First-principles data

Formula, Space group, Case, Method, E_vac − E_F [eV]
Au3 Bi1(100) surface, Pmmn, 11.6 Å thick, PBE+D4, 4.74
nisbite (nickel diantimonide), -, "(010) face, 12.7 Å thick", LDA, 4.71